First-principles data

Pt3ZnPbSb (P21/m) was studied in SevenNet-l3i5 (machine-learned potential) (remark: doubtful: it relaxed to a cell whose proportions differ from the given one's by over 8%), where its E − E(Amm2 ordering) equals -21.07 meV atom⁻¹.

W2Nb4Si3Ge (Cm, monoclinic) was studied in HISS (remark: doubtful: it includes the strain energy of another functional's geometry), where its E − E(Amm2 ordering) equals 1.279 meV atom⁻¹.

Ta3NbRu2 (C2/m) was studied in HISS (remark: doubtful: it includes the strain energy of another functional's geometry), where its E − E(Amm2 ordering) equals 3.961 meV atom⁻¹.

Within DFT-HSE06, GaAlB2As4 (P1) is found to have an E − E(Amm2 ordering) of 20.15 meV atom⁻¹.

CrMo2WC4 (Imm2, orthorhombic) (Imm2 order with 67% unlike pairs) was studied in optB88-vdW (remark: doubtful: it includes the strain energy of another functional's geometry), where its E − E(Amm2 ordering) equals -0.495 meV atom⁻¹.

Within DFT-HSE06, Cd2Mg2S3Se (Cmm2, orthorhombic) is found to have an E − E(Amm2 ordering) of -0.815 meV atom⁻¹.

ordered Sn0.25Ge0.125Si0.625 (P1, triclinic) was studied in MS1 (remark: doubtful: it includes the strain energy of another functional's geometry), where its E − E(Amm2 ordering) equals 6.289 meV atom⁻¹.

Ga2InBP4 (Imm2, orthorhombic) was studied in DFT-HSE06, where its E − E(Amm2 ordering) equals -24.05 meV atom⁻¹.

Within DFT-HSE06, HgAg2Yb3Ge3 (Cm, monoclinic) (remark: doubtful: it includes the strain energy of another functional's geometry) is found to have an E − E(Amm2 ordering) of 2.637 meV atom⁻¹.

In2NiIr2Ti3Si (Amm2, orthorhombic) (Pm order with 55% unlike pairs) was studied in SevenNet-0 (machine-learned potential) (remark: doubtful: a label or description may not fit the structure that was computed), where its E − E(Amm2 ordering) equals 39.27 meV atom⁻¹.

Within DFT-HSE06, SnPbTe2 (P-1, triclinic) (P-1 order) (remark: doubtful: it includes the strain energy of another functional's geometry) is found to have an E − E(Amm2 ordering) of 1.274 meV atom⁻¹.

Fe2Ti2Zr2As3 (Imm2, orthorhombic) was studied in SevenNet-l3i5 (machine-learned potential) (remark: doubtful: it relaxed to a cell whose proportions differ from the given one's by over 8%), where its E − E(Amm2 ordering) equals 17.54 meV atom⁻¹.

RhCrV2Ta2 (P2/m, monoclinic) was studied in mBEEF (remark: doubtful: it includes the strain energy of another functional's geometry), where its E − E(Amm2 ordering) equals 37.11 meV atom⁻¹.

Within DFT-PBEsol, ZnHgCd2Se4 (Imm2, orthorhombic) is found to have an E − E(Amm2 ordering) of -1.673 meV atom⁻¹.

KTlInF7 (Imma) (Imm2 order with 0% unlike pairs) was studied in DFT-HSE06, where its E − E(Amm2 ordering) equals -2.155 meV atom⁻¹.

Within DFT-HSE06, TaWRh4Ni2 (C2) (remark: doubtful: it includes the strain energy of another functional's geometry) is found to have an E − E(Amm2 ordering) of 1.613 meV atom⁻¹.